DFT results

## 3C-AlN, uniaxially strained by -0.75% along [111]
PBE+D4 results
energy relative to the unstrained cell: 0.811 meV/atom
uniaxial stress, positive in tension: -3.205 GPa

## hexagonal ZrN [P63/mmc, no. 194], (10-10) biaxial strain, ε∥ = +2.25%, ε⊥ = 0
PET-OMat-S (machine-learned potential) results
energy relative to the unstrained cell: 20.07 meV/atom
mean in-plane stress, positive in tension: 11.25 GPa

## rhombohedral ordered LiTa0.5Nb0.5O3 [R3, no. 146], +2.4% uniaxial deformation along [1-100], cell otherwise fixed
PBEsol results
energy relative to the unstrained cell: 3.429 meV/atom
uniaxial stress, positive in tension: 4.810 GPa

## tetragonal ordered Cd0.2Zn0.8Te [I-4m2, no. 119], (001) biaxial strain, ε∥ = +1.5%, ε⊥ = 0
LDA results
energy relative to the unstrained cell: 4.532 meV/atom
mean in-plane stress, positive in tension: 1.617 GPa

## hexagonal ordered Hf0.875Zr0.125N [P-6m2, no. 187], under biaxial strain of -2% in the (10-10) plane
MACE-MPA-0 (machine-learned potential) results
energy relative to the unstrained cell: 17.11 meV/atom
mean in-plane stress, positive in tension: -12.12 GPa

## orthorhombic TiVO4 [Pmn21, no. 31], under biaxial strain of +0.5% in the (001) plane
MACE-MPA-0 (machine-learned potential) results
energy relative to the unstrained cell: 0.414 meV/atom
mean in-plane stress, positive in tension: 1.318 GPa

## tetragonal Y2CoGa8 [P4/mmm, no. 123], +2% uniaxial deformation along [001], cell otherwise fixed
MACE-MPA-0 (machine-learned potential) results
energy relative to the unstrained cell: 2.836 meV/atom
uniaxial stress, positive in tension: 2.418 GPa

## monoclinic EuSrO2 [P2/m, no. 10], uniaxially strained by +1.2% along [001]
PET-OMat-S (machine-learned potential) results
energy relative to the unstrained cell: 1.040 meV/atom
uniaxial stress, positive in tension: 1.662 GPa

## monoclinic ordered Mg0.5Zn0.5S [Cm, no. 8], (001) biaxial strain, ε∥ = +2.4%, ε⊥ = 0
PBE results
energy relative to the unstrained cell: 10.50 meV/atom
mean in-plane stress, positive in tension: 3.161 GPa

## Ti2Pt2GeSi [Pmn21], +1% uniaxial strain along [010]
PBEsol results
energy relative to the unstrained cell: 0.830 meV/atom
uniaxial stress, positive in tension: 1.901 GPa

## rhombohedral MgScAlO4 [R3m, no. 160], uniaxially strained by +1.6% along [11-20]
PBEsol results
energy relative to the unstrained cell: 1.528 meV/atom
uniaxial stress, positive in tension: 2.968 GPa

## monoclinic ordered CdS0.125Se0.875 [Pm, no. 6], applied [100]–[010] shear of +4.5%
Stillinger-Weber (force field) results
energy relative to the unstrained cell: 5.412 meV/atom
shear stress: 1.409 GPa

## HfZr6CN6 [Cm], +1.5% biaxial strain in the (100) plane
PET-MAD-S 1.6 (machine-learned potential) results
energy relative to the unstrained cell: 7.991 meV/atom
mean in-plane stress, positive in tension: 6.822 GPa

## trigonal K2PtC2 [P-3m1, no. 164], applied [11-20]–[1-100] shear of +3.6%
PBE results
energy relative to the unstrained cell: 1.100 meV/atom
shear stress: 0.397 GPa

## GaAl3N4 [P3m1], -1.5% biaxial strain in the (0001) plane
PBE results
energy relative to the unstrained cell: 7.086 meV/atom
mean in-plane stress, positive in tension: -6.881 GPa

## SnGeSeTe [R3m], +3% uniaxial strain along [0001]
PBE results
energy relative to the unstrained cell: 1.960 meV/atom
uniaxial stress, positive in tension: 0.726 GPa

## BiIn2SbTe6, freestanding sheet, uniaxial ε = -1% along the shortest lattice translation
MACE-MPA-0 (machine-learned potential) results
energy relative to the unstrained cell: 0.521 meV/atom
uniaxial stress, positive in tension: -0.514 N/m

## hexagonal ordered WS0.5Se1.5 [P-6m2, no. 187], uniaxially strained by -3% along [11-20]
LDA results
energy relative to the unstrained cell: 12.34 meV/atom
uniaxial stress, positive in tension: -7.318 GPa

## trigonal ordered Ge0.75Sn0.25 [P-3m1, no. 164], under biaxial strain of +1.6% in the (0001) plane
SevenNet-l3i5 (machine-learned potential) results
energy relative to the unstrained cell: 3.211 meV/atom
mean in-plane stress, positive in tension: 1.211 GPa

## orthorhombic ordered Sn0.5Si0.5O2 [Cmmm, no. 65], uniaxially strained by +0.5% along [001]
PBEsol results
energy relative to the unstrained cell: 0.264 meV/atom
uniaxial stress, positive in tension: 1.846 GPa

## GeSb2Te4, sheet, -2% biaxial strain in its plane
rSCAN results
energy relative to the unstrained cell: 7.279 meV/atom
mean in-plane stress, positive in tension: -2.664 N/m

## trigonal Nb2C [P-3m1, no. 164], under biaxial strain of -0.5% in the (0001) plane
MACE-MPA-0 (machine-learned potential) results
energy relative to the unstrained cell: 0.983 meV/atom
mean in-plane stress, positive in tension: -2.263 GPa

## monoclinic ordered Sc0.25In0.25Al0.5N [Pm, no. 6], under biaxial strain of +1% in the (100) plane
PBEsol results
energy relative to the unstrained cell: 2.134 meV/atom
mean in-plane stress, positive in tension: 2.818 GPa

## rhombohedral Lu4Ti3O12 [R-3, no. 148], under biaxial strain of -2% in the (0001) plane
PBEsol results
energy relative to the unstrained cell: 11.77 meV/atom
mean in-plane stress, positive in tension: -8.360 GPa

## TiSe2O6 [P21/c], +3% biaxial strain in the (100) plane, other dimensions held
PBE results
energy relative to the unstrained cell: 7.203 meV/atom
mean in-plane stress, positive in tension: 2.411 GPa

## LaNbSe4 [I41/a], -3% biaxial strain in the (001) plane
PBE results
energy relative to the unstrained cell: 11.69 meV/atom
mean in-plane stress, positive in tension: -2.101 GPa

## monoclinic TaSbO5 [Pm, no. 6], uniaxially strained by +1.2% along [010]
PBE results
energy relative to the unstrained cell: 3.134 meV/atom
uniaxial stress, positive in tension: 6.539 GPa

## Ti2NbVSi4 [Pmmm], -3% biaxial strain in the (001) plane
PET-MAD-S 1.6 (machine-learned potential) results
energy relative to the unstrained cell: 13.98 meV/atom
mean in-plane stress, positive in tension: -5.351 GPa

## InAlN2 [P3m1], +1.5% biaxial strain in the (0001) plane, other dimensions held
MACE-MPA-0 (machine-learned potential) results
energy relative to the unstrained cell: 5.730 meV/atom
mean in-plane stress, positive in tension: 4.427 GPa

## rutile (TiO2), uniaxially strained by +1.5% along [001]
WC results
energy relative to the unstrained cell: 2.683 meV/atom
uniaxial stress, positive in tension: 5.523 GPa

## cubic ordered CsI0.5Br0.5 [Fm-3m, no. 225], under biaxial strain of +1.6% in the (001) plane
LAK results
energy relative to the unstrained cell: 2.165 meV/atom
mean in-plane stress, positive in tension: 0.495 GPa

## cubic perovskite CsMgF3, under biaxial strain of +1.6% in the (001) plane
PBE results
energy relative to the unstrained cell: 2.342 meV/atom
mean in-plane stress, positive in tension: 1.480 GPa